crystal, space group, case, method, remark, conduction band minimum below the vacuum level [eV]
LiGaPb₂O₆, "P-31m, no. 162", "(10-10) surface, 9.3-Å-thick slab", HSEsol, -, 5.79
RbNaO, "P4/nmm, no. 129", "(100) surface, 8.1-Å-thick slab", WC, -, 1.24
Li₂BaGeO₄, "I-42m, no. 121", "(100) surface, 13.4-Å-thick slab", HSE06, -, 2.31
orthorhombic lanthanum yttrium oxide, "Pnma, no. 62", "(001) surface, 5.8-Å-thick slab", PBEsol, -, 2.16
CdZn₄S₅, "Imm2, no. 44", "(100) surface, 7.7-Å-thick slab", HSEsol, -, 3.50
scandium oxybromide, -, "titanium-on-scandium substitution in a sheet, on 1 of 8 sublattice sites", HSEsol, -, 3.83
CuBiS₂, "R-3m, no. 166", "(11-20) surface, 4.2-Å-thick slab", PBEsol, -, 3.24
Hg₂Zn₂S₃Se, "Cm, no. 8", "(010) surface, 8.0-Å-thick slab", HSE06, -, 4.07
Ba2MgF6, -, "(100) film, about 8 Å thick (on the ordered crystal's own axes), with Br for the outermost F", N12, -, 2.00
AsSe₂, "C2/m, no. 12", "2D sheet, 2-layer-thick film", r2SCAN+D3(BJ), -, 4.23
InGa₂AlO₆, "C2/c, no. 15", "(100) surface, 9.3-Å-thick slab", sX-LDA, -, 4.58
RbCl2F, P4/mmm, "(110) surface, 8.4 Å film", r2SCAN+rVV10, -, 3.64
CoC₄N₂H₄Cl₂, -, "neutral carbon on the chlorine site in a sheet, 26-atom supercell", LDA, doubtful, 3.88
Mg2CdO3, Cc, "(010) surface, 15.1 Å film", HSE06, -, 3.21
scheelite-type zirconium germanate, -, "(101) surface, 8.8-Å-thick slab", HSE06, -, 2.02
Cu₂CrS₄, "P-42m, no. 111", "2D sheet, 3-layer-thick film", HSE06, -, 4.81
CsLi2Sb, Pmmn, "(100) surface, 19.1 Å film", HSE06, -, 2.13
γ-tellurium dioxide, "P2₁2₁2₁, no. 19", "(100) surface, 8.6-Å-thick slab", SG4, -, 3.88
Cd₂Zn₃S₄Se, "I-4m2, no. 119", "(100) surface, 5.9-Å-thick slab", AM05, -, 3.39
GdBiO4, P21/c, "(001) surface, 11.6 Å film", HSE06, -, 5.12
Cu₂GeS₂Te, "Imm2, no. 44", "(100) surface, 3.9-Å-thick slab", HSEsol, -, 4.11
MgZnO2, P4/nmm, "(100) surface, 6.0 Å film", r2SCAN, -, 3.55
Mg₂Cd₃SeTe₄, "R3m, no. 160", "(11-20) surface, 6.8-Å-thick slab", PBEsol, -, 3.76
Na₃Sr₃Sb₂Bi, "P-62m, no. 189", "(10-10) surface, 21.3-Å-thick slab", r2SCAN, -, 2.08
strontium tellurate, "C2/c, no. 15", "(001) surface, 6.2-Å-thick slab", PBEsol, -, 4.87
Mg₂ZnO₃, "Ama2, no. 40", "(010) surface, 7.9-Å-thick slab", PBEsol, -, 3.44
PdSeICl, P-1, "sheet, 2 layers", HSEsol, "doubtful: the cells may differ in a second way, such as a distortion that only some of them made, so their differences needn't come from the stated change", 4.62
Al₂BAs₃, "I-4m2, no. 119", "(100) surface, 3.8-Å-thick slab", N12-SX, -, 3.48
Hf₂Zr₂TiSe₁₀, "Cm, no. 8", "2D sheet, 2-layer-thick film", r2SCAN+D3(BJ), -, 5.36
MgZn₅Se₄Te₂, "P31m, no. 157", "(10-10) surface, 12.4-Å-thick slab", TM, -, 3.58
zirconium trisulfide, -, 2D sheet, vdW-DF2, -, 5.07
Hg2Zn3S5, Imm2, "(100) surface, 7.8 Å film", HSE06, -, 4.00